Within PBEsol ΔSCF on r2SCAN+rVV10 geometries, a surface Co atom (bonded to 9 Co, and to C and N of the adsorbate; 0.1 Å below the adsorbate-free surface's top heavy atom) beside intact adsorbed benzotriazole on bare (0001)-oriented cobalt surface (surface concentration Γ = 1.19 nm⁻²) (remark: its lab check passed, but had no case like this; about the mean of a spin-split line) is found to have a Co 2p3/2 CLS relative to the substrate component of -0.24 eV.